| Formula | Space group | System | lab value | Functional | Remark | Result |
|---|---|---|---|---|---|---|
| Pb3Zn2S3Te2 | #160 | - | - | DFT (PBEsol) | - | formation energy -0.38 eV per atom |
| MnTe5 | #10 | - | - | MS1 | - | formation energy -0.13 eV per atom |
| MnRh2Al3 | P4/mmm | - | - | DFT (PBEsol) | - | bulk modulus 186 GPa |
| CaCuNiGa2 | #119 | - | - | r²SCAN+rVV10 | - | formation energy -0.37 eV per atom |
| PbFeO3 | #221 | - | - | r2SCAN meta-GGA | - | lowest optical phonon at the zone centre (negative if imaginary) 26.12 cm⁻¹ |
| AuGaSe2 | I-42d | - | - | PET-OMat-S (machine-learned potential) | - | volume 25.6 Å³ per atom |
| MgCdHgZnS4 | #6 | - | - | r2SCAN meta-GGA | - | calculated band gap 1.65 eV |
| BaSrCu4 | #71 | - | - | HSE06 hybrid DFT | without LO-TO splitting | highest zone-center phonon frequency 153 cm⁻¹ |
| Hf4Se3S5 | #156 | - | - | sX-LDA | - | calculated smallest direct gap 1.211 eV |
| Cs2ZnSiTe4 | #121 | - | - | GW (G0W0 from PBE) | - | calculated band gap 2.38 eV |
| HP-bismuth oxide | - | +1.6% biaxial strain in the (0001) plane | unstrained Bi2O3 (cubic): refractive index 2.42 (at 589 nm) | r2SCAN meta-GGA | - | mean electronic relative permittivity 6.160; long-wavelength refractive index (mean over directions) 2.482; birefringence (extraordinary less ordinary index) 0.053 |
| WCu3Al4 | #65 | - | - | HSE12s+SOC | - | density of states within about 0.2 eV of the Fermi level 0.262 states/eV per atom |